Simulation summary

When the reaction Si2H6(g) → SiH3* + SiH3* (dissociative adsorption) at two bonded surface atoms (bare Si and bare Si) on otherwise H-covered Si(110) (1.25 nm² cell) is calculated with HSE06-D3(BJ)//r²SCAN+rVV10 with a ωB97M-V cluster correction (remark: not checked against measurements), the pre-reaction adsorption energy, negative when bound is -0.54 eV and the energy of reaction, from isolated reactants to product is -2.66 eV.

When the reaction SiH2Cl2(g) → SiHCl2* + H* (dissociative adsorption) at the two atoms of one dimer (bare Ge and bare Ge) on clean, fully strained Si$_{0.5}$Ge$_{0.5}$(001)-2×1, lattice-matched in plane to Si (strain −2.0%) (2.36 nm² cell) is calculated with r²SCAN+rVV10 (remark: not checked against measurements; one random arrangement of the alloy), the pre-reaction adsorption energy, negative when bound is -0.41 eV and the energy of reaction, from isolated reactants to product is -1.66 eV.

We ran HSE06-D3(BJ)//r²SCAN+rVV10 with a ωB97M-V cluster correction on the etch step (*O)SiF3 + HF(g) → *OH + SiF4(g) (HF breaking the last Si-O back bond; once the site has reacted with 1 HF) on α-quartz SiO2(0001) with 9.7 F per nm² (1.44 nm² cell) (remark: not checked against measurements) and found that its initial-state adsorption energy E$_{ad}$ (negative for binding) is -0.24 eV, its energy of the separated products relative to the separated reactants is -0.11 eV, its reaction energy ΔE$_r$ (free reactants to adsorbed products, desorption excluded) is -0.53 eV and its energy required to desorb the volatile reaction product is 0.42 eV.

When the reaction PH2C(CH3)3(g) → PHC(CH3)3* + H* (dissociative adsorption) at two bonded surface atoms (bare Ge and bare Ge) on H-terminated Ge(110) except at the reaction site (1.36 nm² cell) is calculated with r²SCAN+rVV10 (remark: not checked against measurements), the pre-reaction adsorption energy, negative when bound is -1.37 eV and the energy of reaction, from isolated reactants to product is -1.44 eV.